Within EAM (force field), TiMo3 in Immm is found to have a V/N of 16.0 Å³/atom.

Ti2Sn intermetallic in I4/mmm, tetragonal (+2.4% shear strain between [001] and [100]) was studied in DFT-PBEsol, where its lowest optical-branch frequency at the BZ center (negative for an imaginary mode) equals 192.4 1/cm.

Within DFT-r2SCAN, KNaAg2C4N4 in P2/m, monoclinic (at 4 GPa) (remark: without LO-TO splitting) is found to have a maximum zone-center phonon frequency (no LO-TO splitting) of 2218 1/cm.

BaCuZn2 intermetallic in R3m, rhombohedral was studied in PET-OMAD-S (machine-learned potential) (remark: without LO-TO splitting), where its maximum zone-center phonon frequency (no LO-TO splitting) equals 208 1/cm.

ScSnSbTe4 in R3m, rhombohedral was studied in SCAN+rVV10, where its reciprocal of the direction-averaged inverse hole effective mass equals 0.679 m₀.

Within PBEsol+D3, AgCu2SbTe4 in I-42m is found to have a density of electronic states g(E) within roughly 0.2 eV on either side of the Fermi level of 0.283 states/eV per atom.

LaLu2In intermetallic in P4/mmm, tetragonal was studied in DFT-HSE06, where its heat of formation equals -0.28 eV/atom.

potassium copper iridium hydride (K2CuIrH6) in P-3m1, trigonal was studied in rev-vdW-DF2, where its lowest optical-branch frequency at the BZ center (negative for an imaginary mode) equals -138.5 1/cm.

Cd4STe3 in P3m1 was studied in DFT-r2SCAN, where its calculated density equals 5.495 g/cm^3, its average nearest-neighbor distance ⟨d_NN⟩ equals 2.725 Å, its lattice parameter along the a axis equals 4.518 Å, its lattice parameter c equals 14.78 Å and its avg. NN distance at the Cd site (4 neighbors) equals 2.772 Å.

PtN2 in Pa-3 (+0.75% uniaxial strain along [001]) was studied in LMBJ, where its calculated electronic band gap equals 1.72 eV.

Within PET-MAD-S 1.6 (machine-learned potential), MgTiAuAg in F-43m (remark: without LO-TO splitting) is found to have a maximum zone-center phonon frequency (no LO-TO splitting) of 254 1/cm.

Within PET-OMAD-S (machine-learned potential), bismuth selenide in P21/m, monoclinic is found to have a heat of formation of -0.38 eV/atom. As measured, Bi2Se3 (R-3m) has a formation enthalpy of -140.2 kJ/mol.